Computed values

1. gas-phase ion-pair formation e⁻ + AlMe2(OAc) → AlMe(OAc)⁺ + CH3⁻ + e⁻: B2GP-PLYP-D3(BJ)//ωB97X-D3(BJ) (remark: not checked against measurements) thermochemical threshold at 0 K 9.61 eV
2. a-In–Ga–Zn–O with cation ratio In:Ga:Zn = 1:3:6, O atom (neighbours Ga at 1.83 Å (which has 4 O), Zn at 1.85 Å (3 O), Zn at 1.94 Å (3 O); 2.5 Å from the defect) at an O vacancy holding one H (charge +1; as H on metal; the missing O was bonded to 2 Ga and 1 Zn; nearest metals Ga at 1.8 Å, Zn at 2.3 Å, Ga at 2.3 Å, Zn at 3.1 Å and Ga at 3.1 Å): DFT (r2SCAN) (remark: such values missed their lab check; a learned potential made the glass) ¹⁷O quadrupolar coupling constant C_Q 5.30 MHz, asymmetry parameter of the nuclear quadrupole interaction 0.26
3. gas-phase ion-pair formation e⁻ + GaCl(OEt) → Ga(OEt)⁺ + Cl⁻ + e⁻: ωB97M-V//ωB97X-D3(BJ) (remark: not checked against measurements) thermochemical threshold at 0 K 7.31 eV
4. OH-terminated amorphous SiO2 (4.1 OH nm⁻²), N atom (in a molecule with no bond to the surface; bonded to 2 C and Si; accepting an H bond from O) of intact adsorbed SiMe3(NMe2), areal coverage of 0.69 per square nanometer: HSE06 ΔSCF on r²SCAN+rVV10 geometries (remark: not checked against measurements; one small patch, and a learned potential made the glass; the surface is metastable, as it has a lower form) N 1s binding energy shift vs. N bound to 2 C and Si in gas-phase DMATMS 0.78 eV
5. monoclinic HfO2 (space group P2_1/c), lithium replacing hafnium (Li_Hf), M_tot = 2 μ_B at q = +1, M_tot = 1 μ_B at q = 0: HISS (remark: the same atoms are lower as another defect; from an extrapolated curve; such values missed their lab check) reorganization energy in charge state +1, from the optimized geometry of charge state 0 1.58 eV, Huang-Rhys parameter for charge state +1, from the relaxed geometry of charge state 0 41
6. RuAl (space group Pm-3m), step along [011] on the Al-ended (100) surface, unreconstructed, one layer high, from the vicinal (5 -1 1) surface with terraces 10.5 Å wide, third lowest-energy edge termination in PBEsol at midway chemical potentials, whose least coordinated atom is Al with 7 neighbours, with 1 fewer Al atom per period than the crystal and its terraces would have, for the Ru atom with 12 neighbours within 3.09 Å: DFT (PBEsol) displacement u⊥ from the bulk lattice site (normal to the vicinal plane, positive outwards) 0.07 Å, mean signed deviation of bond lengths from their bulk values -0.6 %, centre of gravity of the occupied d states referenced to the Fermi energy -2.23 eV
7. bare m-ZrO2(001) surface, etch step *Zr + *OH + HF(g) → *Zr-F + H2O(g) (HF turning OH into H2O; once the site has reacted with 1 HF), surface area of 1.07 nm² per cell: r²SCAN+rVV10 (remark: not checked against measurements; a barrierless path may exist; a better way to the gas may need less; a lower path may exist; the surface is metastable, as it has a lower form) overall barrier including desorption (largest rise from any state to a later one) 1.82 eV
8. rutile SnO2 (space group P4_2/mnm), copper replacing tin (Cu_Sn), most favourable atomic arrangement for each defect charge: HSEsol (remark: the spin is unsure; not checked against measurements) (-/0) acceptor level above the valence band 0.69 eV, ∂(ε(0/-1) − E_VBM)/∂P -2 meV/GPa, pressure coefficient of the energy separation from the (0/-1) level up to the CBM 55 meV/GPa
9. amorphous InGaZnO4 (cooled at 270 K/ps), O vacancy (charge +1; the missing O was bonded to 2 In and 1 Ga; nearest metals Ga at 1.3 Å, In at 2.3 Å, In at 3.0 Å, Zn at 3.1 Å and Zn at 3.6 Å): hybrid DFT (HSE06) (remark: not checked against measurements; a learned potential made the glass; it may ionize in a larger cell) energy relative to the average of the two neighboring charge states (positive if this form is never stable) 1.22 eV
10. hydrogen-passivated silicon (110) surface outside the reaction site, reaction SnCl2(g) → SnCl2* (addition to dangling bonds; the Sn atom bridges the two sites) at two bonded surface atoms (bare Si and bare Si), A = 1.25 nm² per surface cell: transition-state theory on HSE06-D3(BJ)//r²SCAN+rVV10 with a CCSD(T) cluster correction (remark: r2SCAN+rVV10 missed its lab check on barriers; a barrierless path may exist; a lower path may exist) log10(rate/s⁻¹) per free site from the gas at 1 Torr, 800 °C 4.3, log10(rate/s⁻¹) per free site from the gas at 1 Torr, 1000 °C 3.9, log10 of the rate coefficient in s⁻¹ for crossing the barrier out of the adsorbed state at 400 °C 10.8, log10 of the rate coefficient in s⁻¹ for crossing the barrier out of the adsorbed state at 600 °C 11.2, log10 of the rate coefficient in s⁻¹ for crossing the barrier out of the adsorbed state at 800 °C 11.4, log10 of the rate coefficient in s⁻¹ for crossing the barrier out of the adsorbed state at 1000 °C 11.6
11. (110) ZnF2, reaction Zn(hfac)* + F* → Zn vacancy + ZnF(hfac)(g) at a top Zn atom (originally bonded to 5 F), surface area of 1.65 nm² per cell: RPBE//r²SCAN+rVV10 (remark: not checked against measurements) etch product desorption energy 0.73 eV
12. bond cleavage in gaseous Se(SiH3)Cl⁻ yielding Se(SiH3)⁻ and a neutral Cl atom: ωB97M-V//ωB97X-D3(BJ) (remark: not checked against measurements) dissociation energy at 0 K 1.88 eV
13. amorphous Si3N4 with 4.3 NH2 and 4.3 NH per nm², reaction N-H* + Hf(MeCp)2Me2 → N-Hf(MeCp)2Me* + CH4 (Hf(MeCp)2Me2 = dimethylbis(methylcyclopentadienyl)hafnium) at a full inhibitor layer of acetic acid (bound by AcOH + NH2* → C2H3O2* + NH3; 4.3 per nm²), 1.16 nm² cell, gas at 10 Pa: transition-state theory on ωB97M-V//r²SCAN+rVV10 (remark: not checked against measurements; its edge-sharing tetrahedra may be unusually reactive; one patch of a glass that a learned potential made; the slab has a lower form; with estimated vibrations) log10 of the forward rate constant from the adsorbed state (s⁻¹) at 250 °C -13.4
14. P42/nmc-phase HfO2 whose cation sites are 18.8% Dy and whose O sites are 4.69% vacant, the vacancies compensating the dopant, cell and ions relaxed to zero stress, single Hf26Dy6O61 SQS cell: DFT (PBEsol) (remark: the same calculation in r2SCAN+rVV10 missed its lab check; the tetragonal cell is distorted, and is tetragonal only on average; nearer to cubic than to tetragonal) direction-averaged clamped-strain static permittivity 30.6, ε_min^S (static, smallest principal value) 26.6, middle principal static relative permittivity at fixed strain 27.9, largest eigenvalue of the static dielectric tensor at fixed strain 37.4
15. anatase TiO2 (space group I41/amd), Li migration by the interstitial mechanism, path: the lowest for long-range travel, charge +1: DFT (PBEsol) (remark: not checked against measurements) lowest principal value of the elastic dipole difference, saddle point minus orientation-averaged ground state (positive = expansive) -4.5 eV, second-largest eigenvalue of the migration dipole tensor P_sad − ⟨Pgs⟩, ground state averaged over its orientations, positive sign for dilation 1.4 eV, ΔP_max, largest principal elastic dipole of the transition state after subtracting the orientation-averaged ground-state dipole (positive for dilatation of the crystal) 3.8 eV
16. aqueous acid–base equilibrium [PtCl2(OH)2(H2O)2] ⇌ H⁺ + [PtCl2(OH)3(H2O)]⁻: PBE0-D3(BJ)/SMD//B3LYP-D4 with no outer waters and a literature proton hydration energy (remark: the same calculation in ωB97M-V/SMD missed its lab check; the method's mean absolute error on like measurements is 4.1 log units) acid ionization constant (pK_a) at 25 °C 4.1
17. gas-phase reaction AlH(CH3)F → Al(CH3) + HF: CCSD(T)//PBE0-D3(BJ) (remark: the same calculation in ωB97M-V missed its lab check on main-group barriers) transition-state enthalpy relative to reactants at 298 K, one step 334.3 kJ/mol
18. gas-phase dissociative ionization e⁻ + PhCHO → C7H5O (SMILES O=[C]c1ccccc1) + H⁺ + 2 e⁻, parent molecule: benzaldehyde: PBE0-D3(BJ)//ωB97X-D3(BJ) thermochemical threshold at 0 K 17.37 eV
19. adsorbate-free Mo(110), intact adsorbed BuOH, areal coverage of 0.89 per square nanometer: r²SCAN on r²SCAN+rVV10 geometries WF after adsorption 3.61 eV
20. aqueous conversion of [Cu(C5H7NO4)(H2O)3] (square pyramidal, doublet, ligand bound by 1 amine N and 1 carboxyl O) to [Cu(C5H7NO4)(H2O)2] (square pyramidal, doublet, ligand bound by 1 amine N and 2 carboxyl O), balanced by liquid water; ligand, in any protonation state: L-glutamate: ωB97M-V/SMD//B3LYP-D4 with no outer waters (remark: not checked against measurements) standard Gibbs energy difference (products − reactants) at 25 °C 1.3 kJ/mol
21. RuSi (space group Pm-3m), suspended 0.43 nm diameter [111]-oriented nanowire, 6 atoms per unit cell, composition Ru3Si3: DFT (r2SCAN) (remark: this method missed its lab check on elements' work functions; magnetic here, unlike the bulk, perhaps spuriously) work function 4.38 eV
22. amorphous In-Ga-Zn oxide (In:Ga:Zn = 2:1:1), Ga atom (bonded to 5 O; 2.35 Å from the defect) at interstitial H (charge -1; as a hydroxyl; nearest metals Zn at 2.1 Å, Zn at 2.3 Å, Ga at 2.3 Å, In at 2.7 Å and In at 3.0 Å): LAK on r²SCAN geometries (remark: such values missed their lab check; a learned potential made the glass; it may ionize in a larger cell; metals trap two of the electrons, and in HSE06 such forms are almost never as stable as charge +1; the sign means little, as η is near 1) quadrupole interaction constant C_Q of the ⁷¹Ga nucleus -10.6 MHz
23. otherwise clean GaAs(001)-β2(2×4), reaction PH3(g) + CH3* → PH2* + CH4(g) (exchange with a surface group; the molecule's H atom bonds to the surface group's C atom, and the rest of the molecule stays on the surface) at a surface Ga atom at the trench's edge, a neighbouring As bears H, 2.55 nm² cell: transition-state theory on rev-vdW-DF2//r²SCAN+rVV10 (remark: not checked against measurements) log10(rate/s⁻¹) per free site from the gas at 1 Torr, 400 °C -4.3, log10(rate/s⁻¹) per free site from the gas at 1 Torr, 550 °C -3.1, log10(rate/s⁻¹) per free site from the gas at 1 Torr, 700 °C -2.2, log10 of the rate coefficient in s⁻¹ for crossing the barrier out of the adsorbed state at 400 °C 1.7, log10 of the rate coefficient in s⁻¹ for crossing the barrier out of the adsorbed state at 550 °C 3.6, log10 of the rate coefficient in s⁻¹ for crossing the barrier out of the adsorbed state at 700 °C 4.9
24. bare W(110), Ru atom (in C8H10O2Ru; bonded to 6 C, and to W of the surface) of the adsorbed product of the step Ru(dmbd)(CO)3 → Ru(dmbd)(CO)2* + CO* (dmbd = 2,3-dimethylbutadiene), coverage 0.88 per nm²: r²SCAN+rVV10 (remark: the product may have lower forms) minimum bond distance r_min(Ru–C) 1.95 Å, maximum Ru–C bond length 2.23 Å, length of the Ru-W bond to the substrate 3.05 Å, vertical offset Δz from the highest non-H atom of the pre-adsorption surface 2.3 Å
25. binding of the NO3⁻ anion to [Cu(H2O)6]²⁺ yielding [Cu(NO3)(H2O)5]⁺ + H2O in water, ligand, in any protonation state: nitrate: ωB97M-V/C-PCM//B3LYP-D4 with no outer waters (remark: the same calculation in ωB97M-V/SMD missed its lab check) log10 of the complex formation constant at 25 °C 4.4
26. clean ruthenium (0001) surface, reaction HfCl4 → HfCl3* + Cl* at a full inhibitor layer of acetylacetone (enol) (bound by Hacac → C5H7O2* + ½ H2; 2.5 per nm²), A = 1.57 nm² per cell: r²SCAN+rVV10 (remark: the inhibitors move aside, over an unknown barrier) length of the reacting Hf–Cl bond in the transition-state structure 3.41 Å, length of the reacting Hf–Ru bond in the transition-state structure 4.32 Å, length of the reacting Cl–Ru bond in the transition-state structure 2.50 Å
27. SrZnSb2 (space group Pnma), r2SCAN structure, axes b < c < a: hybrid DFT (HSE06) (remark: without dispersion, so weakly bound layers or chains may lie too far apart; its Fermi surface is small, so slight doping could change this greatly) ρ₀λ product along a (constant mean free path approximation) 426 ×10⁻¹⁶ Ω m², product of bulk resistivity and electron mean free path for current along b, with constant mean free path 399 ×10⁻¹⁶ Ω m², ρ₀λ product along c (constant mean free path approximation) 403 ×10⁻¹⁶ Ω m², product of bulk resistivity and electron mean free path ρ0λ (constant λ, conductivity averaged over directions) 409 ×10⁻¹⁶ Ω m²
28. a-In–Ga–Zn–O with cation ratio In:Ga:Zn = 1:1:4, O atom (bonded to 1 In and 3 Zn; 3.18 Å from the defect) at an O vacancy (charge +2; the missing O was bonded to 1 In, 1 Ga and 1 Zn; nearest metals Ga at 1.9 Å, In at 2.1 Å, Zn at 2.3 Å, Zn at 3.2 Å and Zn at 3.3 Å): LAK on r²SCAN geometries (remark: such values missed their lab check; a learned potential made the glass; includes a lasting rearrangement of the glass) ¹⁷O quadrupolar coupling constant C_Q -2.62 MHz
29. wurtzite-type GaN with scandium substituted on 16.7% of the cation sites, (0001) film, equibiaxial strain +2%, one SQS realization (Ga40Sc8N48), single polarization domain: r²SCAN+rVV10 clamped-ion e33 -0.79 C m⁻², e33 − e33^(0), with e33^(0) the clamped-ion term 2.47 C m⁻², clamped-ion elastic constant C33 381 GPa
30. single Sn atom on freestanding monolayer 1H-MoSe2 with a V_Mo defect: rev-vdW-DF2 on r²SCAN+rVV10 geometries (remark: the same calculation in r2SCAN+rVV10 missed its lab check) maximum binding energy over all sites, relative to the free atom (positive = bound) 4.80 eV, transition-state energy relative to the isolated atom, for passage through the sheet -3.06 eV, energy at the most stable site relative to an adatom on the pristine sheet -3.69 eV, ETS for penetration vs. adatom on the pristine sheet -1.95 eV
31. a-In–Ga–Zn–O with cation ratio In:Ga:Zn = 1:2:1, Zn atom (neighbours O at 1.96, 1.96, 1.99 and 2.07 Å; nearest metal Ga at 3.00 Å; 4.67 Å from the defect) at an O vacancy (charge +1; the missing O was bonded to 1 In and 2 Ga; nearest metals Ga at 1.8 Å, Ga at 2.3 Å, In at 3.3 Å, In at 3.3 Å and Ga at 3.5 Å): HSE06 on r²SCAN geometries (remark: a learned potential made the glass; this form is never the stable one in HSE06) spin-up minus spin-down s-electron count in the atomic PAW sphere 0.005 electrons, p component of the local spin magnetization in the PAW sphere 0.003 electrons, d contribution to the atomic spin moment inside the PAW sphere 0.001 electrons
32. aqueous conversion of [Fe(CN)3(H2O)3]⁻ (octahedral, quintet, ligand bound by 3 C) to [Fe(CN)3(H2O)2]⁻ (trigonal bipyramidal, quintet, ligand bound by 3 C), balanced by liquid water; ligand, in any protonation state: cyanide: PBE0-D3(BJ)/SMD//B3LYP-D4 with no outer waters (remark: not checked against measurements; a species may have a lower form) standard Gibbs energy difference (products − reactants) at 25 °C -14.1 kJ/mol